Li$_{8}$SrMgB$_{4}$O$_{12}$ in P2/m, #10 was studied in MACE-MPA-0 (machine-learned potential), where its lowest zone-center optical phonon frequency (negative if imaginary) equals 81.57 cm^-1. Within AM05, CdZnS2 in P-4m2 is found to have a lowest zone-center optical phonon frequency (negative if imaginary) of 62.77 cm^-1.